First-principles data

WC run on Rb2SiF6 (Fm-3m), +1% uniaxial strain along [111] finished: average volume per atom = 16.8 Å³/atom